compound & space group & system & method & result \\
\hline
NiSi$_{2}$ & Fm$\bar{3}$m, cubic & under +4.5% shear between [110] and [001] & HSE06 & calculated energy band gap 0.00 eV \\
Ta$_{3}$C$_{2}$P & P6$_{3}$/mmc, hexagonal & lattice parameters set to Zr$_{3}$C$_{2}$P values & r2SCAN & avg. NN distance r$_{NN}$ 2.377 Å; mean first-shell distance ⟨R⟩ for the Ta site 2.338 Å \\